rocksalt CsF, +1.5% biaxial strain in the (001) plane / vdW-DF2 / theoretical band-gap energy: 4.98 eV; vs experimental value: unstrained CsF (NaCl structure, Fm-3m): band gap 9.8 eV
sudovikovite (PtSe₂), +2.25% shear strain between [11-20] and [0001] / r2SCAN+SOC / theoretical band-gap energy: 0.00 eV; vs experimental value: PtSe2 (1T, P-3m1): band gap 0.62 eV (film, bilayer, scanning tunneling spectroscopy)
Cu₃Ir₄Sn₂ (P3̄m1, no. 164), on the lattice of Cu3Ir4Ge2 / DFT (PBEsol) / theoretical band-gap energy: 0.00 eV
Mg₂CdZnTe₄ (Cm, no. 8) / hybrid DFT (HSE06) / theoretical band-gap energy: 2.32 eV